{"compound": "PdCoO2 delafossite", "method": "LDA (VWN)", "mean density of states in a window of roughly ±0.4 eV centred on EF [states/eV per atom]": 0.373}
{"compound": "LaZnGa3", "space_group": "P-1", "system": "neutral point defect La(Zn), 30 atoms per supercell, pure elements as reference", "method": "AM05", "remark": "doubtful: it includes the strain energy of another functional's geometry", "formation energy E_f [eV]": 0.33}